First-principles data

Calculations on the V-Ga compound VGa2 [P6422, #181] with rSCAN yield a theoretical E_gap of 0.00 eV.

With DFT (PBE), we obtain for Ba2ZnTeO6 [Fm-3m] an atomic volume of 14.6 Å³/atom.

With r²SCAN+rVV10, we obtain for Janus SnSSe [P3m1] (remark: without LO-TO splitting) a highest-frequency Γ mode without LO–TO splitting of 318 cm^-1.

With DFT (PBE), we obtain for wurtzite zinc sulfide [P63mc, #186] (under uniaxial strain of +0.5% in the [0001] direction) a static dielectric constant ε0 of 9.3. In experiments on unstrained ZnS (phase not stated), the static permittivity is 8.32.

With RPBE, we obtain for Al5InN4As2 [Cm, #8] (under uniaxial strain of +1.2% in the [001] direction) a N(E) within ~0.4 eV of EF of 0.044 states/eV per atom.

Calculations on Mn3AuZn2 [Cmmm] with r²SCAN+rVV10 yield a N(E) within ~0.2 eV of EF of 0.434 states/eV per atom, a degree of spin polarisation around EF of -24.64 % and a maximum spin magnetic moment on a single atom of 3.825 μB.

Calculations on InScPI [P4mm] with rev-vdW-DF2 yield a N(E) within ~0.2 eV of EF of 0.100 states/eV per atom.

Calculations on MgZnAl4Se8 (magnesium zinc aluminum selenide) [F-43m, #216] with DFT (PBEsol) yield a theoretical E_gap of 1.60 eV.